{"compound": "low-density amorphous InGaZnO4 (4.75 g/cm³)", "system": "Ga atom (bonded to 4 O at 1.84 to 1.90 Å), sample 2, generated by quenching, no defect introduced", "method": "LAK on r²SCAN geometries", "remark": "such values missed their lab check; a learned potential made the glass", "C_Q(⁷¹Ga) [MHz]": 14.9}
{"compound": "amorphous Ga2O3", "system": "Ga atom (bonded to 5 O; 2.88 Å from the defect) at an O vacancy holding one H (charge +1; as H on metal; the missing O was bonded to 3 Ga; nearest metals Ga at 1.8 Å, Ga at 2.0 Å, Ga at 2.9 Å, Ga at 3.0 Å and Ga at 3.4 Å)", "method": "r2SCAN", "remark": "such values missed their lab check; a learned potential made the glass", "C_Q(⁷¹Ga) [MHz]": 13.8, "asymmetry ηQ of the quadrupole coupling tensor": 0.78}
{"compound": "amorphous oxide with a metal composition of In:Ga:Zn = 2:2:1", "system": "Ga atom (bonded to 4 O; 2.63 Å from the defect) at interstitial H (charge -1; as a hydroxyl; nearest metals Ga at 2.6 Å, In at 2.6 Å, Ga at 2.6 Å, In at 2.7 Å and Ga at 3.1 Å)", "method": "LAK on r²SCAN geometries", "remark": "such values missed their lab check; a learned potential made the glass; it may ionize in a larger cell; metals trap two of the electrons, and in HSE06 such forms are almost never as stable as charge +1", "C_Q(⁷¹Ga) [MHz]": -11.0}
{"compound": "amorphous In-Ga-Zn oxide (In:Ga:Zn = 2:1:1)", "system": "Ga atom (neighbours O at 1.79, 1.85, 1.86 and 1.99 Å; nearest metal Zn at 2.88 Å; 2.07 Å from the defect) at an O vacancy (charge +2; the missing O was bonded to 1 In, 1 Ga and 1 Zn; nearest metals Ga at 2.1 Å, Zn at 2.1 Å, In at 2.3 Å, In at 3.7 Å and In at 3.8 Å)", "method": "HSE06 on r²SCAN geometries", "remark": "such values missed their lab check; a learned potential made the glass", "C_Q(⁷¹Ga) [MHz]": 39.5, "asymmetry ηQ of the quadrupole coupling tensor": 0.42}
{"compound": "a-InGaO (In:Ga = 1:1)", "system": "Ga atom (bonded to 5 O; 3.28 Å from the defect) at an O vacancy (charge +2; the missing O was bonded to 2 In and 1 Ga; nearest metals In at 2.1 Å, In at 2.7 Å, Ga at 3.0 Å, Ga at 3.1 Å and Ga at 3.2 Å)", "method": "LAK on r²SCAN geometries", "remark": "such values missed their lab check; a learned potential made the glass; includes a lasting rearrangement of the glass", "C_Q(⁷¹Ga) [MHz]": -8.9}
{"compound": "amorphous oxide with a metal composition of In:Ga:Zn = 1:3:2", "system": "Ga atom (bonded to 5 O at 1.87 to 2.00 Å) (the higher in coupling of 2 such), sample 7, generated by quenching, no defect introduced", "method": "r2SCAN", "remark": "such values missed their lab check; a learned potential made the glass", "C_Q(⁷¹Ga) [MHz]": -7.4, "asymmetry ηQ of the quadrupole coupling tensor": 0.75}
{"compound": "amorphous oxide with a metal composition of In:Ga:Zn = 3:1:2", "system": "Ga atom (neighbours O at 1.83, 1.84, 1.88 and 1.96 Å; nearest metal Zn at 2.91 Å; 2.88 Å from the defect) at interstitial H (charge +1; as a hydroxyl; nearest metals In at 2.6 Å, In at 2.7 Å, Ga at 2.9 Å, In at 3.0 Å and Ga at 3.1 Å)", "method": "LAK on r²SCAN geometries", "remark": "such values missed their lab check; a learned potential made the glass; the sign means little, as η is near 1", "C_Q(⁷¹Ga) [MHz]": -24.2, "asymmetry ηQ of the quadrupole coupling tensor": 0.97}